DFT results

Sc5InN6 [C2/m]
functional: SevenNet-l3i5 (machine-learned potential)
compression modulus: 190 GPa

Nb2Mo2SSe7 [P3m1], neutral Mo-on-Se antisite (Mo_Se) (site 1 of 7), vs. pure elements, 36 atoms/cell
functional: optB88-vdW
remark: doubtful: it includes the strain energy of another functional's geometry
formation energy: 4.4 eV

CoNiSi4 [P4/nmm], (100) surface, 5.6 Å film
functional: PBEsol
E_surf: 1.8 J/m2

Pt2S2SeTe [Pm], I substituting for Se, 1 in 4
functional: rVV10
remark: doubtful: it includes the strain energy of another functional's geometry
ΔE_sub: 0.5 eV

Tl2VCS [P-6m2], (11-20) surface, 5.1 Å film
functional: PET-OMat-S (machine-learned potential)
E_surf: 0.4 J/m2

Ga4AlSb5 [Imm2], Ge substituting for Ga (site 1 of 2), 12.5% Ge
functional: LAK
calculated widest DOS gap near the Fermi level E_F: 0.367 eV
calculated gap between the highest occupied and lowest unoccupied levels: 0.000 eV
expt.: Al0.2Ga0.8Sb (alloy, F-43m): band gap 0.94 eV (300 K, cast ingot, p-type 8.6e17 to 2.8e18 cm-3, optical)

InB5Al2N8 [I-4m2], neutral Al-on-B antisite (Al_B) (4-fold site), supercell size: 32 atoms
functional: r2SCAN
mean radial displacement of the defect's first coordination shell (positive outward): 0.184 Å
maximum host-atom displacement: 0.189 Å

MoPt2-type VNi2(100), t_film = 7.5 Å
functional: MEAM (force field)
E_surf: 2.4 J/m2

TlAlPAs [Pm], (010) surface, 6.2 Å film
functional: LDA
E_vac − E_CBM: 4.7 eV

Mo2SeTe3 [P-6m2], neutral Mo-site vacancy (V_Mo) (site 1 of 3), supercell size: 36 atoms
functional: vdW-DF
calculated gap between the highest occupied and lowest unoccupied levels: 0.000 eV

AlAs [Cmc21]
functional: PBE
calculated band gap E_g: 1.7 eV
expt.: AlAs (F-43m): band gap 2.16 eV (298 K)

Li2TaNbO6(010) [Amm2], t_film = 9.8 Å
functional: PBE
E_vac − E_CBM: 4.6 eV

Pb2FeNbO6 [Pmm2]
functional: PBEsol
remark: not the ground state; doubtful: the moment doesn't fit the electron count, so bands are partly filled on this k-mesh
largest single-site spin moment (m_max): 3.413 μB
expt.: PbFe0.5Nb0.5O3 (alloy, rhombohedral perovskite, R3): ordered moment 2.55 μB (polycrystal, for Fe, 4.2 K, neutron diffraction)

Na6SbBi(11-20) [P-6m2], t_film = 13.6 Å
functional: HSE06+D3(BJ)
calculated smallest valence-to-conduction band gap at the same k-point: 0.448 eV

rutile GeO2 [P42/mnm], Ag dopant on a Ge site (Ag_Ge), substitution level 1/8
functional: r2SCAN
remark: doubtful
calculated widest DOS gap near the Fermi level E_F: 1.035 eV
expt.: undoped GeO2 (rutile, P42/mnm): band gap 4.68 eV

delta-WN(11-20), t_film = 5.7 Å
functional: PBE
WF: 4.5 eV
expt.: WN (phase not stated): work function 5 eV

Hg2SSe [Cm], (010) surface, 8.5 Å film
functional: PBEsol
nearest-neighbor distance averaged over all atoms: 2.520 Å
slab thickness between the outermost nuclei: 6.876 Å
minimum nearest-neighbour distance: 2.396 Å

nitratine (NaNO3), neutral N-site vacancy (V_N), supercell size: 30 atoms
functional: PBE
total spin magnetic moment of the cell: 1 μB
largest single-site spin moment (m_max): 0.272 μB

InWO3 [Pm-3m]
functional: PET-MAD-S 1.6 (machine-learned potential)
compression modulus: 223 GPa

TaOs2Al(110) [Fm-3m], t_film = 6.5 Å
functional: PET-OMAD-S (machine-learned potential)
E_surf: 3.0 J/m2

Al2TeSe, Bi substituting for Se in a sheet, 1 in 12
functional: LDA
remark: doubtful
E_vac − E_CBM: 5.2 eV

InSbSe3 [R3m], two-dimensional crystal, 1-layer-thick film
functional: MACE-MPA-0+D3(BJ) (machine-learned potential)
cleavage energy E_cl: 0.4 J/m2

HfZr2TiO8 [I-4], neutral Zr-site vacancy (V_Zr) (8-fold site), vs. pure elements, 24 atoms/cell
functional: MACE-MPA-0+D3(BJ) (machine-learned potential)
formation energy: 16.1 eV

BaNi2P2(101) [I4/mmm], t_film = 7.5 Å
functional: WC
WF: 3.8 eV

HfZrS4 [C2/m], sheet, 1 layer
functional: PBE0@PBE
E_vac − E_VBM: 7.3 eV

NaLiGaH2(110) [I4mm], t_film = 8.5 Å
functional: PBE
calculated band gap E_g: 0.0 eV

La2YScO6 [Cm]
functional: HSE06
calculated band gap E_g: 5.1 eV

InGaAl2As2Sb2 [Fmm2]
functional: PBEsol
ΔE_f: -0.2 eV atom⁻¹

wurtzite HgTe [P63mc], (10-10) surface, 12.0 Å film
functional: PBEsol
E_vac − E_CBM: 4.5 eV
expt.: HgTe (F-43m): electron affinity 5.5 eV

m-HfO2, neutral Cu interstitial (Cu_i), supercell size: 24 atoms
functional: PBEsol
maximum host-atom displacement: 0.314 Å

rock-salt SrTe [Fm-3m], I substituting for Te, 1 in 16
functional: PBE
remark: doubtful
ΔE_sub: 0.7 eV

Nb4As3P(010) [Cm], t_film = 8.5 Å
functional: PBEsol
WF: 4.5 eV